DFT results

| formula | space group | method | result | experimental value |
|---|---|---|---|---|
| YScB2O6 | P-1 | r²SCAN | Young's modulus 250 GPa | - |
| Cu3GaIr4Os2Ta2S16 | I-42m | HSE | Young's modulus 123 GPa; shear modulus 46 GPa; bulk modulus 120 GPa | - |
| ZnCoO2 | P3m1 | r2SCAN+U | Young's modulus 105 GPa | - |
| ReSi18N30H11 | P1 | r²SCAN | Young's modulus 194 GPa | - |
| pyrochlore Lu₂V₂O₇ | Fd3̄m | r2SCAN+U | Young's modulus 263 GPa | - |
| CoSbO4 | I41md | r2SCAN+U | Young's modulus 280 GPa | - |
| V₂O₅ | C2/m | r2SCAN+U+rVV10 | Young's modulus 77 GPa | - |
| Fe₃O₄ | C2/m | r2SCAN+U | Young's modulus 165 GPa | Fe3O4 (cubic, Fd-3m): Young's modulus = 230 GPa (polycrystal, 293 K) |
| BaLa₃Y₂ScHfO₁₂ | P1 | r²SCAN | Young's modulus 189 GPa | - |